Computed values

a 2-atom In cluster on bare α-Al2O3(0001), lowest flat-lying form; r²SCAN+rVV10; shortest In-In internuclear distance in the cluster 3.76 Å; closest contact with a surface O atom 2.39 Å; Q$_{Bader}$ of the cluster 0.71 e; cluster-projected net spin moment, Hirshfeld scheme 0.0 Bohr magnetons; adhesion energy relative to the free cluster frozen in its supported geometry (positive = bound) 3.10 eV
elemental silicon-I, Ta at an interstitial site, charge +1, spin 1, about C3v symmetry, nucleus: Ta with 10 Si at 2.44 to 2.81 Å, part of the defect and with the most spin; HSE06 hybrid DFT (remark: transition-metal guests' couplings missed their lab check; the ground state is unsure; sensitive to the k-mesh; much of the isotropic part may be the PAW potential's error; the PAW potential made test molecules' isotropic parts too large; the orbital term is left out, and may be large; the isotropic part lacks core polarization; in a test radical the isotropic part was over 25% off the all-electron value); tantalum-181 hyperfine A-tensor principal value closest to zero -75.7 MHz; principal ¹⁸¹Ta HFCC (second largest in magnitude) -75.7 MHz; ¹⁸¹Ta hyperfine tensor principal value of largest magnitude -112 MHz
clean amorphous InGaZnO$_{4}$ surface, C atom (in C5HF6O2; bonded to O and 2 C; one of 2 alike) of reacted hexafluoroacetylacetone (enol) (split into C5HF6O2 (on In and Zn) and H (on O)), areal coverage of 0.86 per square nanometer; PBEsol ΔSCF on r²SCAN+rVV10 geometries (remark: not checked against measurements; one small patch, and a learned potential made the glass; other products may be lower; less sure, as electrons probably drifted into a level that the hole pulls down); BE(C 1s) minus that of C bonded to O and 2 C in H(hfac) gas with non-H neighbors at 1.23, 1.43 and 1.54 Å -1.18 eV
surface reaction CH$_{2}$CH(a) → CH$_{2}$C(a) + H(a) on the Si termination of TiSi(210) (unit cell axes b < c < a); RPBE//rev-vdW-DF2 (remark: not checked against measurements); reaction energy with each species adsorbed separately 0.37 eV